[transition-state theory on r²SCAN+rVV10] amorphous Al2O3 with 7.2 OH per 100 Å² of surface, reaction O-H* + Ru(dmpd)2 → O-Ru(dmpd)* + Hdmpd (Ru(dmpd)2 = bis(2,4-dimethylpentadienyl)ruthenium), 2.22 nm² cell, gas at 10 Pa (remark: this method missed its lab check on sticking probabilities; a lower path may exist; one patch of a glass that a learned potential made; the saddle may be that of another motion; the slab has a lower form): log10 of the net turnover frequency in s⁻¹ at 150 °C, neglecting competing reactions = -4.4, log10 of the net turnover frequency in s⁻¹ at 250 °C, neglecting competing reactions = -3.9, log10 of the net turnover frequency in s⁻¹ at 350 °C, neglecting competing reactions = -3.6, log10 of the net turnover frequency in s⁻¹ at 450 °C, neglecting competing reactions = -3.3
[transition-state theory on optB88-vdW//r²SCAN+rVV10] amorphous HfO2 surface with OH groups at a density of 6.7 nm⁻², following the adsorption step Ru(DMBD)(CO)3 → Ru(DMBD)(CO)2* + CO, reaction Ru(dmbd)(CO)2* + H2 → Ru(dmbd)(CO)(H2)* + CO, 1.19 nm² cell, gas at 10 Pa (remark: not checked against measurements; one patch of a glass that a learned potential made; the ligand could probably leave far faster unaided; the precursor's own reaction is doubtful; with estimated vibrations): log10 of the net turnover frequency in s⁻¹ at 150 °C, neglecting competing reactions = -15.7, log10 of the net turnover frequency in s⁻¹ at 250 °C, neglecting competing reactions = -11.9, log10 of the net turnover frequency in s⁻¹ at 350 °C, neglecting competing reactions = -9.2, log10 of the net turnover frequency in s⁻¹ at 450 °C, neglecting competing reactions = -7.3
[transition-state theory on optB88-vdW//r²SCAN+rVV10] bare copper(111), reaction [C3H3N2]* + Ru(tmm)(CO)3 → [C3H3N2]Ru(tmm)(CO)2* + CO (Ru(tmm)(CO)3 = tricarbonyl(trimethylenemethane)ruthenium) at a full inhibitor layer of imidazole (bound by imidazole → C3H3N2* + ½ H2; 6.1 per nm²), less one molecule per cell,, 1.48 nm² cell, gas at 10 Pa (remark: not checked against measurements; a higher saddle may lie on the way; a spectator ligand has slipped on or left its metal; an unconfirmed saddle; with estimated vibrations): Arrhenius activation energy of the reaction from the adsorbed state at 250 °C = 2.16 eV, log k (base 10, k in s⁻¹) for the surface reaction from the adsorbed state at 250 °C = -8.2, log10 of the rate constant of the reverse reaction in s⁻¹ at 250 °C = 3.9, log10 of the probability of reaction per gas-surface collision at 250 °C = -20.0
[r²SCAN+rVV10] amorphous SiO2 with 4.1 OH per 100 Å² of surface, reaction O-H* + AlHMe2 → O-AlHMe* + CH4 (AlHMe2 = hydridodimethylaluminium), 1.45 nm² cell (remark: one patch of a glass that a learned potential made; the slab has a lower form): H–C separation at the saddle point for the bond that forms = 1.56 Å, Al–O separation at the saddle point for the bond that forms = 1.82 Å, O–H separation at the saddle point for the bond that breaks = 1.11 Å, Al–C separation at the saddle point for the bond that breaks = 2.05 Å, TS imaginary frequency (lower bound) = 550 cm⁻¹, ΔZPE‡ relative to the separated reactants = -0.04 eV
[transition-state theory on rev-vdW-DF2//r²SCAN+rVV10] Si0.5Ge0.5(100), with OH on each dimer's Si and H on its Ge, on alternate sides of the row, MoCl5 adsorbed, 1.22 nm² cell, gas at 10 Pa (remark: not checked against measurements; one random arrangement of the alloy): log10 θ_eq of the intact molecule at 250 °C, neglecting reactions = -0.4
[transition-state theory on rev-vdW-DF2//r²SCAN+rVV10] Si(100)-(2×1), with one H on each dimer atom, carrying the product of Si-H* + Ru(C6H6)(chd) → Si-Ru(C6H6)(chd·H)*, H2 adsorbed, 1.18 nm² cell, gas at 10 Pa (remark: not checked against measurements): log10 θ_eq of the intact molecule at 250 °C, neglecting reactions = -7.2
[transition-state theory on rev-vdW-DF2//r²SCAN+rVV10] TiN(111) with θ(O) = 1 at the next N sites and θ(H) = 1/3 on top of the O, reaction Ru(PhEt)(Et-chd) → C16H21Ru* + H* (by C-H scission; Ru(PhEt)(Et-chd) = (1-ethyl-1,4-cyclohexadiene)(ethylbenzene)ruthenium), 0.93 nm² cell, gas at 10 Pa (remark: this method missed its lab check on sticking probabilities; crowded by its periodic images; the product can fall back, so it assumes a further step that takes 1 s; with estimated vibrations): log10 of the net turnover frequency in s⁻¹ at 150 °C, neglecting competing reactions = -31.7, log10 of the net turnover frequency in s⁻¹ at 250 °C, neglecting competing reactions = -29.0, log10 of the net turnover frequency in s⁻¹ at 350 °C, neglecting competing reactions = -27.1, log10 of the net turnover frequency in s⁻¹ at 450 °C, neglecting competing reactions = -25.7
[transition-state theory on r²SCAN+rVV10] bare cobalt(0001), reaction HfCp2Cl2 → C10H9Cl2Hf* + H* (by C-H scission; HfCp2Cl2 = dichlorobis(cyclopentadienyl)hafnium), 0.84 nm² cell, gas at 10 Pa (remark: this method missed its lab check on sticking probabilities; crowded by its periodic images; the adsorbed molecule has a nearly broken bond; with estimated vibrations): Arrhenius activation energy of the reaction from the adsorbed state at 250 °C = 0.62 eV, log10 of the pre-exponential factor for the reaction from the adsorbed state in s⁻¹ at 250 °C = 12.0, log k (base 10, k in s⁻¹) for the surface reaction from the adsorbed state at 250 °C = 6.1